crystal & system & theory & remark & ΔφBn on switching P from pointing toward the electrode to pointing away from it [eV] \\
\hline
W(110)/w-Al0.67Sc0.33N(0001)/W(110) capacitor in short circuit & 8 cation planes thick, ordered alloy with zigzag chains of the rarer cation, bcc W strained to fit the film, abrupt single-domain model, with 1/3 N added for each outermost cation at its top interface, at the top electrode & PBEsol on r²SCAN+rVV10 geometries & the same calculation in r2SCAN+rVV10 missed its lab check; includes any change in the interface's bonding & -0.35 \\
zero-bias MIM junction of FE ZrO2(001) (Pca2_1) with Mo(110) on both sides & 8 cation planes thick, bcc Mo strained to fit the film, abrupt single-domain model, polarization counted from cubic fluorite, with 1/2 H added for each outermost cation at its top interface, at the top electrode & PBEsol with a finer k-mesh on r²SCAN+rVV10 geometries & the same calculation in r2SCAN+rVV10 missed its lab check; includes any change in the interface's bonding & 0.20 \\